Calculated properties

At the r²SCAN level, TiSe (P6̄m2, No. 187) shows a crystallographic density D_x of 6.16 g/cm^3, an energy above the convex hull of competing phases of -19 meV atom⁻¹, a cohesive energy of the solid of 4.89 eV/atom and a N(E_F) of 0.17 per eV per atom.
According to r2SCAN+rVV10, InY₄N₃ (P6₃/mmc, No. 194) has a crystallographic density D_x of 6.01 g/cm^3, an energy above the convex hull of competing phases of 33 meV atom⁻¹, a cohesive energy of the solid of 5.96 eV/atom and a N(E_F) of 0.23 per eV per atom.
At the r2SCAN+rVV10 level, Cu2CdGeSe3S (Cm) shows a crystallographic density D_x of 5.51 g/cm^3, an energy above the convex hull of competing phases of 8 meV atom⁻¹ and a cohesive energy of the solid of 3.53 eV/atom.
At the r²SCAN level, Lu8TiGe3O20 (P1) (no spin) shows a crystallographic density D_x of 7.61 g/cm^3 and a cohesive energy of the solid of 6.63 eV/atom.